Simulation summary

We ran HSE06 on r2SCAN+rVV10 geometries on an unsupported 3-cation-layer (100) slab cleaved from ferroelectric o-Hf$_{0.5}$Zr$_{0.5}$O$_{2}$ (Pca21) (polar axis c, Hf and Zr in alternate planes, bare) (remark: not checked against measurements; it may have no barrier to the lower form; only metastable; the k-mesh can miss a band edge) and found that its electron affinity E$_{vac}$ − E$_{C}$ (bulk E$_{C}$, surface with positive bound polarization charge) is 2.81 eV and its χ (bulk CBM, P⁻ surface) is 2.95 eV.

When a free-standing (011) film of 8 cation layers cut from polar orthorhombic (Pca21) ZrO2 (polar axis c, with 1 × (3 O replaced by 2 N) on each face per 38 Å² cell) is calculated with HSE06 on r2SCAN+rVV10 geometries (remark: not checked against measurements; the k-mesh can miss a band edge), the electron affinity E$_{vac}$ − E$_{C}$ (bulk E$_{C}$, surface with positive bound polarization charge) is 1.53 eV and the χ (bulk CBM, P⁻ surface) is 2.16 eV.

When a free-standing (001) film of 10 cation layers cut from rutile (P42/mnm) SnO2 (with 1 HF taken up on each face per 23 Å² cell) is calculated with one-shot HSE06 on r2SCAN+rVV10 orbitals and geometries (remark: not checked against measurements; sensitive to the arrangement of H; the k-mesh can miss a band edge), the electron affinity χ referenced to the bulk CBM on the side with the higher vacuum level is 6.51 eV and the E$_{ea}$ relative to the bulk conduction-band edge (face with the lower vacuum energy) is 6.46 eV.

When a free-standing (010) film of 6 cation layers cut from polar orthorhombic (Pca21) HfO2 (polar axis c, with 1 NH3 taken up on each face per 26 Å² cell) is calculated with HSE06 on r2SCAN+rVV10 geometries (remark: not checked against measurements; sensitive to the arrangement of H; the k-mesh can miss a band edge), the electron affinity averaged over both surfaces is 0.79 eV.